Calculations on a CuInP2S6-type monolayer of CuInP2S6 in its polar form (the polar form is taken with its dipole pointing up, in an applied vertical field D/ε0, positive upward, atoms held fixed, steps are vacuum above minus below, without the applied field's own drop) with HSE06 on r2SCAN+rVV10 geometries (remark: not checked against measurements) yield a dipole potential step at E_ext = -2 V/nm of -513.8 mV, a dipole potential step at E_ext = 0 V/nm of 495.1 mV and a dipole potential step at E_ext = 2 V/nm of 1503.8 mV.

With r²SCAN, we obtain for an O atom (bonded to 1 In, 2 Ga and 1 Zn; 2.68 Å from the defect) at interstitial H (charge -1; as a hydroxyl; nearest metals Ga at 2.7 Å, Zn at 2.7 Å, In at 2.9 Å, In at 2.9 Å and In at 3.1 Å) in amorphous phase of In-Ga-Zn-O with 2:2:1 cation stoichiometry (remark: not checked against measurements; a learned potential made the glass; metals trap two of the electrons, and in HSE06 such forms are almost never as stable as charge +1; without the cell's charged background, about 0.2 eV higher per unit of positive charge; with the core hole its sign may differ) an initial-state ΔBE(O 1s) vs. the O mean in the defect-free film of 0.40 eV and an initial-state O 1s core-level shift (CLS) from the same atom's binding energy in the pristine structure of 0.24 eV.

Calculations on the reaction Ni(dmap)2* → Ni(dmap)* + dmap* on Ni-terminated δ-Ni2Si(100) (axes b < a < c) (dmap: 1-dimethylamino-2-propoxide) with harmonic transition-state theory on r2SCAN+rVV10//rev-vdW-DF2 (remark: the same calculation in rev-vdW-DF2 missed its lab check on barriers; DFT didn't follow the whole path) yield a log10 k_fwd (s⁻¹) at 200 °C of 7.2, a log10 k_fwd (s⁻¹) at 300 °C of 8.3, a log10 k_fwd (s⁻¹) at 400 °C of 9.1, a log10 of the site-normalized backward rate constant in s⁻¹ at unit coverages, 300 °C of -6.1 and a log10 of the reaction probability per gas-surface collision at 300 °C of 0.0.

Calculations on the self-trapped-hole peroxide state (q = +2) in a-In-Ga-Zn-O with In:Ga:Zn = 1:4:1 (on atoms no more than a few Å from an O site at the VB top that originally had 1.82 Å Ga–O, 2.00 Å Zn–O and 2.12 Å In–O bonds) with HISS (remark: a learned potential made the glass; not checked against measurements, and a related check on crystals missed; a single hole may be bound too weakly; one site in one model) yield an effective Hubbard correlation energy U of the defect of -0.20 eV.

With HSE06 ΔSCF on r2SCAN+rVV10 geometries, we obtain for an F atom (in F5W; bonded to W; F-W 1.90 Å; one of 4 alike) of the adsorbed product of the step N-H* + WF6 → N-WF5* + HF on Si3N4(0001) (β phase, NH2: 6.0 nm⁻², NH: 6.0 nm⁻²) (surface coverage 0.67 nm⁻²) (remark: not checked against measurements; the product may have lower forms) a F 1s BE shift (reference: F attached to W in WF6 vapor) of -5.10 eV.

With scalar-relativistic Hartree-Fock, we obtain for a single gas-phase pair of neutral Mo and Hg atoms (lowest-lying state found, measured from the free-atom dissociation limit) (remark: not checked against measurements) an interaction energy at a separation of 0.4 Å of 7702.5 eV, an interaction energy at a separation of 0.45 Å of 5370.6 eV, an interaction energy at a separation of 0.5 Å of 3830.4 eV, an interaction energy at a separation of 0.6 Å of 2104.8 eV, an interaction energy at a separation of 0.7 Å of 1229.3 eV and an interaction energy at a separation of 0.8 Å of 731.2 eV.

Calculations on cluster of 6 Pt atoms on Ag(111) (prior to any reaction with the substrate) with RPBE (remark: the same calculation in r2SCAN+rVV10 missed its lab check; the program warned about an electronic state) yield an energy of the heaped or upright form less the flat-lying form of 1.02 eV.

Calculations on solid W(C20H30Si)H2 (C20H30Si has SMILES Cc1c(C)c(C)[c-]([Si](C)(C)[c-]2c(C)c(C)c(C)c2C)c1C) (molecular crystal, sp. gr. P-1, Z(primitive) = 4) with rev-vdW-DF2 (remark: this method missed its lab check on differences between like compounds; this functional's sublimation energies depend on the pseudopotentials) yield a static sublimation energy without vibrational contributions of 134.0 kJ/mol, an estimated sublimation enthalpy ΔH_sub at 298 K (static ΔE_sub − 2RT) of 129.1 kJ/mol, a rigid-molecule static sublimation energy (in-crystal molecular geometry) of 137.0 kJ/mol and a conformational energy change from the in-crystal to the relaxed gas-phase geometry of -3.0 kJ/mol.

With RPBE on rescaled r2SCAN geometries, we obtain for an unsupported 0.56-nm-thick nanosheet with (10-10) faces, made of Pd2Si in P-62m, #189 (7 atomic layers thick, terminated on each side by Pd 0.34 Å above the next Si plane before relaxation, current in the [0001] direction at 300 K) (remark: not checked against measurements) a ballistic electrical conductance per unit transverse length of 2.82 G₀/nm, a ballistic Landauer conductance per cross-sectional area G/A of 0.385 ×10¹⁵ S/m², a specific ballistic conductance (G/A) divided by its bulk value of 0.809 and a relative conductivity σ/σ_bulk (constant-τ approximation, same τ for both) of 0.465.

With HSE, we obtain for the complex formed by interstitial H and a substitutional Zn dopant in diamond cubic Si (charge 0, spin 1/2, about C1 symmetry, nucleus: Si with 4 Si at 2.36 to 2.37 Å, 7.77 Å from the atom with the most spin) (remark: probably depends on the cell's size; the isotropic part lacks core polarization) an isotropic HFCC of ²⁹Si of -8.12 MHz and a ²⁹Si anisotropic hyperfine parameter b (with A∥ = a + 2b) of -3.89 MHz.

With r2SCAN+rVV10 on r2SCAN geometries, we obtain for a single Ga impurity in porous organosilicate glass (SiCOH) with methyl groups numbering two-thirds of the Si atoms (charge state +1, averaged over cells) (remark: not checked against measurements; the glass is a bond-switching model) a barrier for 10 Å migration out of its deepest site of 0.50 eV.

Calculations on the gas-phase reaction ZnMe(NEtMe) → ZnMe(NHMe) + C2H4 with PBE0-D3(BJ) (remark: not checked against measurements) yield a ΔH(298 K) of reaction of 96.5 kJ/mol and a reaction entropy at 298 K and 1 bar of 172 J/(mol K).

Calculations on a freestanding HfO2 membrane with (100) faces and 6 cation layers, derived from the monoclinic P21/c polymorph (added O coverage of 2 per 27 Å² on each face, bound as peroxide) with HSE06 on r2SCAN+rVV10 geometries (remark: this method missed its lab check; the k-mesh can miss a band edge) yield an ionization energy from the bulk VBM averaged over both surfaces of 10.24 eV.

Calculations on Cl migration by the interstitial mechanism in zinc-blende AlAs in F-43m (path: the lowest for long-range travel, charge +1) with GGA-PBEsol (remark: not checked against measurements) yield an activation barrier for hopping of 1.28 eV, a ΔVm (> 0 if the migration barrier rises under compression) of 3.4 Å^3, a minimum ∂Em/∂ε_biax over orientations, (001) plane, tensile strain positive of -37 meV/%, a biaxial strain sensitivity of the activation energy for migration, (001) plane, tension positive, signed maximum over orientations of 29 meV/%, a minimum strain derivative of the migration barrier over orientations, uniaxial stress along [110] (tensile strain positive) of -18 meV/% and a maximum strain derivative of the migration barrier over orientations, uniaxial stress along [110] (tensile strain positive) of 15 meV/%.

Calculations on the elementary step Al(acac)(N(CH3)2)2* → Al(acac)(N(CH3)2)* + N(CH3)2* over Al3Sc(111) with mixed Al/Sc termination (acac: acetylacetonate) with r2SCAN+rVV10//rev-vdW-DF2 (remark: the same calculation in rev-vdW-DF2 missed its lab check) yield a forward barrier Ea,fwd, referenced to the adsorbed reactant of 0.95 eV and an Ea,app (from the gas-phase reactant) of -1.22 eV.

With CCSD(T)//ωB97X-D3(BJ), we obtain for the CH2Cl + I⁺ + 2e⁻ channel in the electron ionization of gas-phase CH2ClI a thermochemical threshold at 0 K of 12.32 eV.

With PBEsol on r2SCAN geometries, we obtain for Co migration by the vacancy mechanism in Nb2N in P-31m (on Nb's site, paired with a vacancy of Nb) (remark: not checked against measurements) a solute–vacancy binding enthalpy at 0 K (positive when the pair is bound) of 0.50 eV.

With r²SCAN, we obtain for an O atom (bonded to 1 In, 1 Ga and 2 Zn; 3.42 Å from the defect) at interstitial H (charge -1; as a hydroxyl; nearest metals Zn at 2.4 Å, In at 2.7 Å, In at 2.8 Å, Ga at 2.8 Å and Ga at 3.0 Å) in amorphous phase of In-Ga-Zn-O with 1:3:2 cation stoichiometry (remark: not checked against measurements; a learned potential made the glass; it may ionize in a larger cell; metals trap two of the electrons, and in HSE06 such forms are almost never as stable as charge +1; without the cell's charged background, about 0.2 eV higher per unit of positive charge; with the core hole its sign may differ) an initial-state ΔBE(O 1s) vs. the O mean in the defect-free film of 0.09 eV and an initial-state O 1s core-level shift (CLS) from the same atom's binding energy in the pristine structure of -0.05 eV.

Calculations on W substituting for Ga in β-Ga2O3 (charge +3, on the Ga site with 6 O at 1.94 to 2.07 Å, atom: O with 1 W at 1.94 Å and 3 Ga at 1.95 to 2.26 Å, 1.9 Å from the defect) with r²SCAN yield a QTAIM atomic charge of O in the ground state of -1.24 e and a Bader charge difference Δq of O (defective minus pristine crystal) of 0.07 e.

With PBE0-D3(BJ)/SMD//B3LYP-D4, we obtain for the aqueous cleavage of the Si-O bond of SiF3-OSi(CH3)3 (a cluster model of a silylated oxide or low-k film) by HF with H3O⁺ (1 M pre-complexed etchant, +3 explicit H2O, associative route) (remark: this method missed its lab check) a relative free energy ΔG of the adduct INT3 at 25 °C with the separated reactants as reference of 30.0 kJ/mol, a relative Gibbs energy of TS4 (Si-O bond breaking, 25 °C, separated reactants set to zero) of 51.1 kJ/mol and a relative Gibbs energy of the post-reaction complex (25 °C, separated reactants as zero) of 32.1 kJ/mol.

Calculations on an O atom (bonded to 1 In, 1 Ga and 1 Zn; 3.65 Å from the defect) at interstitial H (charge -1; as a hydroxyl; nearest metals Ga at 2.5 Å, Ga at 2.7 Å, In at 2.7 Å, Zn at 2.7 Å and Ga at 2.8 Å) in amorphous InGaZnO4 with HSE06 on r2SCAN geometries (remark: such values missed their lab check; a learned potential made the glass; it may ionize in a larger cell; metals trap two of the electrons, and in HSE06 such forms are almost never as stable as charge +1; includes a lasting rearrangement of the glass; the sign means little, as η is near 1) yield a nuclear quadrupole coupling constant C_Q of ¹⁷O of 2.04 MHz.

With ωB97X-D3(BJ), we obtain for gaseous GeMe3(OCH2CF3)⁻ (doublet, anion of: trimethyl(2,2,2-trifluoroethoxy)germane) (remark: the ion is at best metastable) a zero point energy (ZPE) of 4.185 eV.

Calculations on the reaction Rh(acac)3(g) + 9 H2O(g) → Rh(s) + 15 CO(g) + 39/2 H2(g) (acac: acetylacetonate) with optB88-vdW//rev-vdW-DF2 (remark: this method missed its lab check, putting depositions too far uphill) yield a reaction energy (electronic) of 23.34 eV, a reaction free energy ΔG(T = 200 °C, pi = 1 bar for each gas) of 2.69 eV, a reaction free energy ΔG(T = 300 °C, pi = 1 bar for each gas) of -0.65 eV and a reaction free energy ΔG(T = 400 °C, pi = 1 bar for each gas) of -4.02 eV.

With GGA-PBEsol, we obtain for the band of the antisymmetric Mo-F stretch of F bonded to Mo (mixed with the skeletal bend at Al bonded to six O; one mode per cell) at the reacting site after the step O-H* + O-MoF5* → (O)2MoF4* + HF (earlier: MoF6 binds at O-H and loses F as HF) on hydroxyl-covered (0001) face of alpha-Al2O3 with 15.3 bridged OH groups/nm² (1.4 nm² surface cell) (remark: the product may have lower forms) an average bond length for the stretching mode of 1.928 Å.